IrBiAc2O8 in P-1, T = 300 K by r²SCAN → κL along a in a single 100 nm grain 2.4 W/(m·K), intragranular κ_lat along the b axis (grain size 100 nm) 3.8 W/(m·K), grain-interior phonon thermal conductivity parallel to c at 100 nm grain size 5.5 W/(m·K)
MnSr2N3 in Cmce, T = 600 K by r²SCAN → κL along a in a single 100 nm grain 2.1 W/(m·K), intragranular κ_lat along the b axis (grain size 100 nm) 1.4 W/(m·K), grain-interior phonon thermal conductivity parallel to c at 100 nm grain size 1.7 W/(m·K)